{"compound": "Hg6TiAs4Cl7", "space_group": "#205", "method": "r²SCAN+rVV10", "field gradient Vzz (Hg) [×10²¹ V/m²]": -64.7, "field gradient's asymmetry (Hg)": 0.10, "quadrupole coupling size (Hg) [MHz]": 606, "highest NQR line (Hg) [MHz]": 303}
{"compound": "Ca2Pt3Cu", "space_group": "#194", "method": "r2SCAN", "field gradient Vzz (Pt) [×10²¹ V/m²]": -29.6, "field gradient's asymmetry (Pt)": 0.16}
{"compound": "La3FeAl3Si2", "space_group": "P-62m", "method": "r2SCAN", "field gradient Vzz (La) [×10²¹ V/m²]": 8.07, "field gradient's asymmetry (La)": 0.34, "quadrupole coupling size (La) [MHz]": 40.2, "highest NQR line (La) [MHz]": 8.52, "field gradient Vzz (Fe) [×10²¹ V/m²]": -5.19, "field gradient's asymmetry (Fe)": 0.53}
{"compound": "K2La2IrO7", "space_group": "R-3c", "method": "r2SCAN", "field gradient Vzz (Ir) [×10²¹ V/m²]": 4.13, "field gradient's asymmetry (Ir)": 0.04, "quadrupole coupling size (Ir) [MHz]": 81.6, "highest NQR line (Ir) [MHz]": 40.8}
{"compound": "Sc2TiNiIr2Al3", "space_group": "#38", "method": "r2SCAN", "field gradient Vzz (Ir) [×10²¹ V/m²]": 23.4, "field gradient's asymmetry (Ir)": 0.77, "quadrupole coupling size (Ir) [MHz]": 462, "highest NQR line (Ir) [MHz]": 253}
{"compound": "EuOsRhSi2", "space_group": "I-4m2", "method": "r2SCAN", "field gradient Vzz (Os) [×10²¹ V/m²]": 9.47, "field gradient's asymmetry (Os)": 0.00}
{"compound": "SrPtBi2", "space_group": "#63", "method": "r²SCAN+rVV10", "field gradient Vzz (Pt) [×10²¹ V/m²]": 5.08, "field gradient's asymmetry (Pt)": 0.62}
{"compound": "Ca2IrAg", "space_group": "#123", "method": "r2SCAN", "field gradient Vzz (Ir) [×10²¹ V/m²]": 13.5, "field gradient's asymmetry (Ir)": 0.00}